Computed values

According to optPBE-vdW, substitutional lead on the aluminum site in Cu9GaAl2 (P4/mmm) (site fraction 1/8) has a density of states within about 0.4 eV of the Fermi level of 0.286 states/eV per atom.
At the LDA level, a neutral aluminum antisite on the tungsten site (next to 12 Al) in TiW2Al5 (P4/mmm) (supercell size: 32 atoms) shows a density of states within about 0.4 eV of the Fermi level of 0.547 states/eV per atom.
At the MGGAC level, Ga substituting for Fe in SrFe2OS2 (Pmmn) (25% Ga) (remark: not the ground state) shows a density of states within about 0.4 eV of the Fermi level of 0.285 states/eV per atom, a spin polarisation near the Fermi level of -99.97 %, a net spin moment of the cell of 11 μB and a largest spin moment on one atom of 3.533 μB.
At the r²SCAN level, substitutional cobalt on the nickel site in MnPd6Ni (P4/mmm) (site fraction 1/4) shows a density of states within about 0.4 eV of the Fermi level of 0.879 states/eV per atom, a spin polarisation near the Fermi level of -41.16 %, a net spin moment of the cell of 29.61 μB and a largest spin moment on one atom of 4.258 μB.
At the LDA level, B2 YbZn (Pm-3m) shows a density of states within about 0.4 eV of the Fermi level of 0.525 states/eV per atom.
According to r2SCAN+D3(BJ)-ATM+SOC, In3Ga3As2Sb4 (C222) has a density of states within about 0.4 eV of the Fermi level of 0.374 states/eV per atom.
At the r2SCAN+rVV10 level, the neutral aluminum vacancy in Sc2FeAl4Si2 (I4/mmm) (supercell size: 36 atoms) shows a density of states within about 0.4 eV of the Fermi level of 0.420 states/eV per atom.
At the LDA level, In3Bi3SeS7 (Cm) shows a density of states within about 0.4 eV of the Fermi level of 0.231 states/eV per atom.
According to GGA-PBEsol, Sc3UCo6Ge2 (P3m1) has a density of states within about 0.4 eV of the Fermi level of 1.115 states/eV per atom.
At the rMS-RPBEl level, substitutional zirconium on the tin site in fluorite-type PtSn2 (Fm-3m) (site fraction 1/16) shows a density of states within about 0.4 eV of the Fermi level of 0.355 states/eV per atom.
According to GGA-PBEsol, the neutral phosphorus vacancy (site 2 of 2) in Sc5ZrP6 (C2/m) (supercell size: 36 atoms) has a density of states within about 0.4 eV of the Fermi level of 0.287 states/eV per atom.
According to r²SCAN, substitutional tin on the hafnium site in HfTa2N (P4/nmm) (site fraction 1/8) has a density of states within about 0.4 eV of the Fermi level of 0.649 states/eV per atom.